First-principles data

Ni2RbCs3O4 (space group Amm2, #38) / DFT-r2SCAN (remark: doubtful) / hole effective mass (harmonic mean over directions) 2.239 m0
BaSnF4 (space group P4/mmm) / DFT-PBEsol / hole effective mass (harmonic mean over directions) 1.916 m0 / polycrystalline shear modulus in the Voigt-Reuss-Hill approximation 23.00 GPa / Young's modulus E in the Hill approximation 62.23 GPa / stiffness matrix element C11 103.8 GPa / stiffness matrix element C12 54.83 GPa